First-principles data

| Crystal | Space group | Case | Theory | Remark | Result |
|---|---|---|---|---|---|
| ordered Cs0.5Rb0.5SbS2 | C2 | (100) surface plane, 19.7 Å thick film | PET-OMat-S+D3(BJ) (machine-learned potential) | - | specific surface energy 0.29 J/m^2 |
| ordered Mg0.5Cd0.25Hg0.25Te | I-4 | neutral Te interstitial, 32-atom simulation cell, with respect to the elemental phases | PET-OMat-S (machine-learned potential) | - | formation enthalpy 1.20 eV |
| V-Mo-Al compound V2Mo2Al3 | R-3m | - | AM05 | doubtful: it includes the strain energy of another functional's geometry | ΔE_f -0.19 eV/atom |
| SrTeO4 | I41/a | neutral Sr vacancy, supercell size: 24 atoms | PBEsol | - | total spin magnetic moment of the cell 1.996 Bohr magnetons; largest local magnetic moment (spin contribution) 0.412 Bohr magnetons |
| Zr-Ga compound Zr2Ga | P63/mmc | (10-10) surface plane, 4.2 Å thick film | LDA | doubtful: it includes the strain energy of another functional's geometry | specific surface energy 2.16 J/m^2 |
| Sr2HfTiO6 | C2/m | In substituting for Ti, 1 in 4 | HSE06 | - | substitution energy E_sub 8.34 eV |
| Ti-Rh-Pt compound Ti3Rh2Pt2 | C2/m | substitutional Zn on the Pt site, 1 of 8 replaced | r2SCAN+rVV10 | - | substitution energy E_sub 1.14 eV |
| AlB2-type ThSi2 | - | neutral Th vacancy, Si-rich case, periodic cell with 24 atoms | r²SCAN | - | formation enthalpy 2.23 eV |
| Li2BaTiO4 | I-42m | neutral Ti vacancy, 32-atom cell, from the pure elements | PBEsol | - | formation enthalpy 15.30 eV |
| PdNi5 | P-3m1 | (10-10) surface, 4.4 Å film | PBEsol | - | net spin moment 0.67 μB/atom |
| Mg2ZnIn8 | P4/mmm | neutral Zn-on-Mg antisite, 33-atom cell | N12 | - | density of states within about 0.4 eV of the Fermi energy 0.437 states/eV per atom |
| VW3B8 | P6/mmm | - | r2SCAN-L | doubtful: it includes the strain energy of another functional's geometry | ΔE_f -0.18 eV/atom |